KPtP in P213 by DFT-r2SCAN → mean atomic volume 22 Å³/atom
Ba7In2Se6F8 in C2/m by G0W0@r²SCAN → lowest direct E_g^QP (G0W0 from r2SCAN) 2.79 eV, difference between the direct and fundamental band gaps (G0W0 from r2SCAN) 0.00 eV
Ta2BTe2 in P-3m1, No. 164 by the learned potential PET-MAD, at its own relaxed structure and not DFT's → MLIP-optimized volume 20.47 Å³/atom, ΔE_f (MLIP-only relaxation) -0.582 eV per atom, energy relative to competing phases after MLIP-only relaxation 33 meV atom⁻¹
K3(B12H12)I in R-3m, No. 166 by DFT-r2SCAN → net spin moment 0.0 μ_B/atom
ZnBe3ReN5 in P2_1, No. 4 by G0W0@r²SCAN → lowest direct E_g^QP (G0W0 from r2SCAN) 2.45 eV, difference between the direct and fundamental band gaps (G0W0 from r2SCAN) 0.05 eV
Cs2CuSb in C2/m, No. 12 by DFT-r2SCAN → mean atomic volume 42 Å³/atom
LuFe2Co3 in P6/mmm, No. 191 by DFT-r2SCAN → mean atomic volume 14 Å³/atom
Na3Ni2CoO6 in C2/m by r²SCAN+U → mean atomic volume 10 Å³/atom
KNaO in I-4, No. 82 by r²SCANh → computed band gap E_g 3.0 eV
Pt3Pb2Se2 in R-3m, No. 166 by DFT-r2SCAN → net spin moment 0.0 μ_B/atom
Mo2CoBe3 in P6_3/mmc, No. 194 by DFT-r2SCAN → E_f -0.3 eV per atom
LiLu3O5 in C2, No. 5, site: Lu1 by r²SCAN+U ΔSCF, scaled to measurement → estimated energy of the first 4f–5d absorption band of Eu²⁺ 2.24 eV
Ni4Al3Sn in P4/mmm by DFT-r2SCAN → E_f -0.5 eV per atom
MgMnO(BO3) in P21/c by r²SCAN+U+rVV10 → mass density 3.80 g/cm^3, ΔE vs. competing phases -10 meV atom⁻¹
Cs3ZnF5 in P-43m, No. 215 by DFT-HSE06 → computed minimum direct band gap 6.18 eV
LiNbB3H in Cmcm, No. 63 by DFT-r2SCAN → net spin moment 0.0 μ_B/atom
Pt3O4 in Pm-3n by DFT-r2SCAN → shear modulus G 62 GPa, tensile modulus 171 GPa
V2MoCl6 in C2/c, No. 15 by r²SCAN+U+rVV10 → net spin moment 0.0 μ_B/atom
Mg4FeO5 in P-1 by r²SCAN+U → net spin moment 0.0 μ_B/atom
Rb3Au3As2 in R-3m by DFT-PBE → mean atomic volume 32 Å³/atom
CaNi2Si in P6_3/mmc, No. 194 by DFT-PBE → net spin moment 0.0 μ_B/atom
SrBe2(PO4)2 in P-3, No. 147 by DFT-HSE06 → computed minimum direct band gap 8.05 eV
U2RhSi3 in P6/mmm, No. 191 by DFT-r2SCAN → E_f -0.7 eV per atom
Rb2CuBeCl6 in P2_1/m, No. 11 by r²SCAN+rVV10 → mean atomic volume 29 Å³/atom
Mo2Mn2FeB2 in Pmmn by DFT-r2SCAN → E_f -0.3 eV per atom
NiGe(BO3)2 in R-3, No. 148 by r²SCAN+U (remark: the magnetic order is undecided) → largest atom-resolved magnetic moment 1.74 μ_B, saturation magnetisation μ_0M_s 0.27 T, magnetic energy difference ΔE = E_other − E_FM (lowest-energy other order) 0.0 meV per magnetic atom
PbBiO2Cl in Cmcm by DFT-PBE → E_f -1.3 eV per atom
ThCH in C2/m, No. 12 by DFT-r2SCAN → shear modulus G 45 GPa, tensile modulus 119 GPa
CeBr3 (cerium tribromide) in P6_3/m, No. 176 by DFT-HSE06 → computed minimum direct band gap 4.36 eV
OsBe5 in F-43m, No. 216 by DFT-r2SCAN → mass density 7.41 g/cm^3, ΔE vs. competing phases 110 meV atom⁻¹, atomization energy per atom 4.70 eV per atom, D(E_F) 0.55 per eV per atom
Ca5Mn3O8 in F222, No. 22 by r²SCAN+rVV10 → computed band gap E_g 2.4 eV
Zr6FeAl2 in P-62m, No. 189 by DFT-r2SCAN → shear modulus G 52 GPa, tensile modulus 133 GPa